First-principles data

When Ge at the As position in InAs (charge -1) is calculated with r2SCAN meta-GGA, the distance from Ge to In (the 4 nearest In) is 2.59 Å. We ran HSE06 hybrid DFT on Ge at the P position in InP (charge -1) and found that its distance from Ge to In (the 4 nearest In) is 2.56 Å and its stretching force constant between Ge and In (the 4 nearest In) is 7.5 eV/Å².